DFT results

Compound, Symmetry, Case, Method, Remark, Result
cubic Ir1 Sn2, "Fm-3m, #225", -1.5% biaxial strain parallel to (110), HSE06, -, density of electronic states g(E) within roughly 0.2 eV on either side of the Fermi level 0.335 states/eV per atom; ⟨v_F⟩ 9.018 10⁵ m/s
monoclinic C1 I2 O1 S1, "P21/c, #14", -, rMS-RPBEl, -, directional harmonic mean hole mass ⟨1/m_h*⟩⁻¹ 1.470 m_0
rhombohedral S3 Sb4, "R-3m, #166", -, LDA, -, enthalpy of formation -0.26 eV per atom
hexagonal boron nitride, -, "ε_[1-100] = +1.5%, uniaxial", r2SCAN+rVV10, doubtful, directional harmonic mean hole mass ⟨1/m_h*⟩⁻¹ 1.012 m_0
CsCrSb2S7, C2, -, LDA, doubtful: it includes the strain energy of another functional's geometry, enthalpy of formation -0.40 eV per atom
L12 UPb3, -, -, PBEsol, -, polycrystalline shear wave velocity 1.381 km s⁻¹; Debye temperature derived from elastic moduli 154.5 K
tetragonal Co1 Ni1 Pt2 W2, "P4mm, #99", -, r²SCAN, -, bulk modulus B 260 GPa
monoclinic manganese dibromide (MnBr2), "C2/m, #12", -, r2SCAN+rVV10, -, atomic volume 26.5 Å3/atom
BaSrTi2Sn4O12, I4mm, -1% biaxial strain in the (001) plane, HSE06, -, computed energy gap 2.33 eV
CaLaN, P4/nmm, -, PBEsol, -, enthalpy of formation -0.76 eV per atom
triclinic C12H12Cl4AgN2, "P-1, #2", -, r2SCAN+D3(BJ), -, atomic volume 11.5 Å3/atom
tetragonal Ag1 Li1 Sc2 Se4, "I-4, #82", -, PBEsol, -, bulk modulus B 41 GPa